First-principles data

At the PET-OMat-S (machine-learned potential) level, Fe-site Au (site 2 of 2) in FeSi₂ (iron silicide) (Cmce) (1 in 8) shows an energy of substitution of 2.78 eV.
According to DFT-PBEsol, a (101̄0)-oriented surface of WCo₅ intermetallic (P6̄2m) (15.1 Å film) has a net spin moment of 0.71 Bohr magnetons per atom.
At the AM05 level, LaNiO₃ (lanthanum nickel oxide) (R3̄c) shows an electronic DOS in a window of about ±0.2 eV centered on the Fermi energy of 0.465 states/eV per atom.
According to r²SCAN+SOC, Y-site Hf in YNiIn intermetallic (P31m) (1 in 9) (remark: doubtful: it includes the strain energy of another functional's geometry) has an energy of substitution of 0.44 eV.
At the r²SCAN-L level, RhNi₃ intermetallic (P6₃/mmc) shows an electronic DOS in a window of about ±0.2 eV centered on the Fermi energy of 1.474 states/eV per atom, a spin polarisation in the vicinity of the Fermi level of -75.38 % and a max. atomic spin moment ms of 0.863 μ_B.
At the DFT (LDA) level, GaBN₂ (Amm2) shows a me* of 0.52 mₑ.
According to GAM, a (001)-oriented surface of Ni₅Ga₆ intermetallic (Immm) (11.9 Å film) (remark: doubtful: it includes the strain energy of another functional's geometry) has a surface energy of 1.49 J m⁻².
At the PBEsol+DMFT level, LuFe₂ intermetallic (P6₃/mmc) shows a max. long-lived d moment (PM state) of 0.994 μ_B and a largest equal-time local magnetic moment of any d shell of 2.029 μ_B.